Computed values

- CH$_3$CHO on Al/Co-terminated CoAl(110): detailed balance with unit sticking on optB88-vdW//rev-vdW-DF2 (remark: the same calculation in rev-vdW-DF2 missed its lab check on binding energies) log10 of the desorption rate constant in s⁻¹ (200 °C) 3.0, log10 of the desorption rate constant in s⁻¹ (300 °C) 5.6, log10 of the desorption rate constant in s⁻¹ (400 °C) 7.4
- SiH$_3$CH$_2$CHCH$_2$ on Co/Si-terminated CoSi(100): detailed balance with unit sticking on RPBE//rev-vdW-DF2 (remark: the same calculation in rev-vdW-DF2 missed its lab check on binding energies; some starts fell apart, so it may be short-lived) log10 of the desorption rate constant in s⁻¹ (200 °C) 8.3, log10 of the desorption rate constant in s⁻¹ (300 °C) 10.1, log10 of the desorption rate constant in s⁻¹ (400 °C) 11.3
- SiCl$_2$I$_2$ adsorbed at the Si-terminated (011) face of MnP-structured RhSi, with axes b < a < c: detailed balance with unit sticking on rev-vdW-DF2 (remark: this method missed its lab check on binding energies) log10 of the desorption rate constant in s⁻¹ (200 °C) 8.1, log10 of the desorption rate constant in s⁻¹ (300 °C) 9.6, log10 of the desorption rate constant in s⁻¹ (400 °C) 10.5
- CH$_3$CCH adsorbate on the silicon-terminated (112) face of tetragonal-phase MoSi$_2$: detailed balance with unit sticking on rev-vdW-DF2 (remark: this method missed its lab check on binding energies) log10 of the desorption rate constant in s⁻¹ (200 °C) -4.2, log10 of the desorption rate constant in s⁻¹ (300 °C) -0.3, log10 of the desorption rate constant in s⁻¹ (400 °C) 2.4
- Hf(N(CH3)2)4 adsorbed on Hf/N-terminated HfN(100): detailed balance with unit sticking on r²SCAN+rVV10//rev-vdW-DF2 (remark: the same calculation in rev-vdW-DF2 missed its lab check on binding energies; the program warned about an electronic state) log10 of the desorption rate constant in s⁻¹ (200 °C) -16.8, log10 of the desorption rate constant in s⁻¹ (300 °C) -9.8, log10 of the desorption rate constant in s⁻¹ (400 °C) -5.0
- H$_2$O/Ru(0001): detailed balance with unit sticking on RPBE//rev-vdW-DF2 (remark: the same calculation in rev-vdW-DF2 missed its lab check on binding energies) log10 of the desorption rate constant in s⁻¹ (200 °C) 13.7, log10 of the desorption rate constant in s⁻¹ (300 °C) 13.8, log10 of the desorption rate constant in s⁻¹ (400 °C) 13.9
- Al(N(CH3)2)2Cl(ads) on aluminum/scandium-terminated Al3Sc(111): detailed balance with unit sticking on rev-vdW-DF2 (remark: this method missed its lab check on binding energies) log10 of the desorption rate constant in s⁻¹ (200 °C) -2.5, log10 of the desorption rate constant in s⁻¹ (300 °C) 1.3, log10 of the desorption rate constant in s⁻¹ (400 °C) 3.9
- Al(CH$_3$)Br$_2$ adsorbed on the Al-terminated (110) surface of γ-TiAl: detailed balance with unit sticking on RPBE//rev-vdW-DF2 (remark: the same calculation in rev-vdW-DF2 missed its lab check on binding energies; some starts fell apart, so it may be short-lived) log10 of the desorption rate constant in s⁻¹ (200 °C) 7.5, log10 of the desorption rate constant in s⁻¹ (300 °C) 9.2, log10 of the desorption rate constant in s⁻¹ (400 °C) 10.3
- H$_2$ adsorbed on the (110) facet of Mo$_3$Si with Si as the terminating layer: detailed balance with unit sticking on rev-vdW-DF2 (remark: this method missed its lab check on binding energies) log10 of the desorption rate constant in s⁻¹ (200 °C) 11.6, log10 of the desorption rate constant in s⁻¹ (300 °C) 12.2, log10 of the desorption rate constant in s⁻¹ (400 °C) 12.5
- WBr5 on tetragonal WSi2(112) with Si termination: detailed balance with unit sticking on r²SCAN+rVV10//rev-vdW-DF2 (remark: the same calculation in rev-vdW-DF2 missed its lab check on binding energies) log10 of the desorption rate constant in s⁻¹ (200 °C) -20.8, log10 of the desorption rate constant in s⁻¹ (300 °C) -14.1, log10 of the desorption rate constant in s⁻¹ (400 °C) -9.3
- cod adsorbed on Rh(111), cod: 1,5-cyclooctadiene: detailed balance with unit sticking on rev-vdW-DF2 (remark: this method missed its lab check on binding energies) log10 of the desorption rate constant in s⁻¹ (200 °C) -3.5, log10 of the desorption rate constant in s⁻¹ (300 °C) 0.4, log10 of the desorption rate constant in s⁻¹ (400 °C) 3.1
- SiH$_3$N(C(CH$_3$)(NCH(CH$_3$)$_2$))(CH(CH$_3$)$_2$) adsorbed on a NiSi$_2$(111) slab terminated by Si atoms: detailed balance with unit sticking on rev-vdW-DF2 (remark: this method missed its lab check on binding energies) log10 of the desorption rate constant in s⁻¹ (200 °C) 11.9, log10 of the desorption rate constant in s⁻¹ (300 °C) 13.0, log10 of the desorption rate constant in s⁻¹ (400 °C) 13.7